DFT results

Formula; Symmetry; Case; Theory; Result
AgAlTa6; Pm-3; +0.75% biaxial strain in the (001) plane; LDA; V/N 16.9 Å³/atom
ordered Mg0.5Zn0.5O; P3m1; +0.5% biaxial strain in the (0001) plane; rigid-ion Morse (force field); V/N 11.9 Å³/atom
LaNi2Ge2; I4/mmm; -; AM05; density of states N(E) averaged over approximately E_F ± 0.2 eV 0.800 states/eV per atom
ordered MgI0.25Br1.75; Cm; -; PET-OMAD-S (machine-learned potential); B_0 28 GPa